DFT results

crystal  space group  case  method  density of states within about 0.2 eV of the Fermi level [states/eV per atom]
tantalum molybdenum nitride TaMo3N4  -  (10-10) thin film, ≈7-Å-thick layer  r2SCAN+D3(BJ)+SOC  0.527
InAlSb2  Cm  -  DFT (PBE)  0.439